First-principles data

Calculations on AlInSc2N4 (space group No. 99) with MN12-SX yield a calculated direct band gap of 1.767 eV.
Calculations on Ag2MgSiS4 (space group No. 82) with DFT-r2SCAN yield a calculated direct band gap of 2.495 eV.